| formula | space group | system | method | shortest Au–N separation, defect charge -2 [Å] | distance of the Au atom from the lattice site, charge -2 [Å] |
|---|---|---|---|---|---|
| YAl3N4 | Cm | Au substituting for Al, ordered compound, not a random alloy, Wyckoff site 2a, 4 × N at d_avg = 1.96 Å | r²SCAN | 2.11 | 0.63 |